[r2SCAN+rVV10] Hf2FeSi2 in C2/m: G = 107 GPa, Young's modulus = 263 GPa
[r2SCAN meta-GGA] Ga3Ni7 in C2/m: bulk modulus K = 197 GPa
[r2SCAN meta-GGA] Ag3NSeO3 in R3c, (11-20) surface plane: VBM depth below vacuum = 5.39 eV
[the study of a defect (r2SCAN, along one configuration coordinate)] SnMg2GeP4 in I-4, point defect Si_P: Huang–Rhys parameter S of the defect center = 7.4, room-temperature linewidth of the acceptor emission band = 0.27 eV
[GW (G0W0@r2SCAN)] TiSnO4 in Cmmm, start: r²SCAN: calculated bandgap energy = 3.67 eV
[HSEsol] Mg8Hg16Cd7ZnS32 in I-42m: net spin moment = 0.00 μB per atom
[HSE06 hybrid DFT] TiO(SO4) in C2/c: calculated bandgap energy = 4.31 eV
[r2SCAN meta-GGA] Co2CeAs2 in I4/mmm: theoretical density = 8.17 g/cm^3, energy relative to the most stable decomposition products = 41 meV/atom, cohesive energy = 4.58 eV per atom, density of states at the Fermi energy = 0.62 per eV per atom
[r2SCAN, against HSE06's band edges] MoZrO5 in C2/c, point defect Co_i: deepest defect transition level, from the nearer of the VBM and CBM = 1.58 eV
[r2SCAN meta-GGA] BiGd2N in P4/nmm (remark: the magnetic order is undecided): net spin moment = 3.50 μB per atom
[PBE0] K6BaBr8 in Fm-3m: PBE0 band gap = 6.47 eV
[GW (G0W0@HSE06)] Ag4SiO4 (silver orthosilicate) in P42/n, start: HSE06: calculated bandgap energy = 2.73 eV
[r2SCAN meta-GGA] PbPd5Si in P4/mmm: theoretical density = 11.27 g/cm^3, energy relative to the most stable decomposition products = -22 meV/atom, cohesive energy = 4.50 eV per atom, density of states at the Fermi energy = 0.15 per eV per atom
[DFT (PBEsol)] zinc-blende mercury telluride: area-weighted mean surface energy from the Wulff construction = 0.183 J/m^2, Wulff area fraction of the main facet family = 73 %, equilibrium morphology flatness = 1, elongation of the crystal's equilibrium form = 1, sphericity of the Wulff shape = 0.94, formation energy E_f of 5 nm NPs = -0.094 eV per atom
[r2SCAN meta-GGA] NbScN2 in P63/mmc: bulk modulus K = 279 GPa
[HSE06 hybrid DFT] SrLaAlO4 (strontium lanthanum aluminate) in I4mm: net spin moment = 0.00 μB per atom
[HSE06 hybrid DFT] Ge4Te3Se in P-1: calculated bandgap energy = 0.86 eV
[revTPSS] Ti2GeSi3 in Pmmn: average volume per atom = 14.3 A^3/atom
[r2SCAN meta-GGA] B2 iron rhodium in Pm-3m, (110) surface plane (remark: on (110), next to Rh): r2SCAN activation energy for dissociation of adsorbed CH4 = 0.98 eV, Ea(CH4(g) dissociative adsorption, r2SCAN) = 0.929 eV, CH4 dissociation TS energy (r2SCAN) = 0.93 eV
[r2SCAN+rVV10] SnAs2 in Pa-3: average volume per atom = 23.8 A^3/atom
[r2SCAN+rVV10] PbGe3Se4 in Pm: theoretical density = 6.21 g/cm^3, energy relative to the most stable decomposition products = 45 meV/atom, cohesive energy = 3.57 eV per atom
[r2SCAN meta-GGA] Cd3Hg2SeS4 in I-4m2: theoretical density = 5.97 g/cm^3, energy relative to the most stable decomposition products = 14 meV/atom, cohesive energy = 2.42 eV per atom
[r2SCAN+rVV10] pyrite-type MgSe2 in Pa-3: theoretical density = 4.53 g/cm^3, energy relative to the most stable decomposition products = -23 meV/atom, cohesive energy = 3.40 eV per atom
[the study of a defect (r2SCAN+rVV10, along one configuration coordinate)] HgAg2SiTe4 in I-42m, point defect Pd_Ag: room-temperature linewidth of the acceptor emission band = 0.18 eV
[optB86b-vdW] DyKO2 in R-3m: average volume per atom = 15.9 A^3/atom
[r2SCAN+rVV10] Hg3MgS4 in P-43m: theoretical density = 6.32 g/cm^3, energy relative to the most stable decomposition products = 54 meV/atom, cohesive energy = 2.58 eV per atom
[r2SCAN meta-GGA] Zr3GaTe3 in P21/m: bulk modulus K = 58 GPa
[r2SCAN+U] TiZr7Al4Fe4Ca12Si4O48 in P1: largest atomic magnetic moment = 3.78 μB, μ_0M_s = 0.00 T, E(lowest non-FM order) − E(FM) = -9 meV per magnetic atom
[r2SCAN meta-GGA] SnBeCu2S4 in I-4: theoretical density = 4.33 g/cm^3, energy relative to the most stable decomposition products = 16 meV/atom, cohesive energy = 3.94 eV per atom
[r2SCAN meta-GGA] rutile tin dioxide: hydrogenic donor binding energy = 28.4 meV, effective donor Bohr radius aD = 22.7 Å, ε_static (point-charge screening) = 11.1
[r2SCAN meta-GGA] Ti5ScN4 in C2/m: surface energy of the most stable facet and termination in the N-rich limit = 1.53 J/m^2, work function of the most stable termination of the lowest-energy surface in the N-rich limit = 2.56 eV
[r2SCAN meta-GGA] Ir3Co in I4/mmm, (112) surface plane: r²SCAN ΔE_ads(F) = 0.098 eV